Simulation summary

Compound, Symmetry, Theory, Enthalpy of formation [eV/atom]
monoclinic ordered Pb2HgSe1.5Te1.5, "Cm, No. 8", GGA-PBEsol, -0.28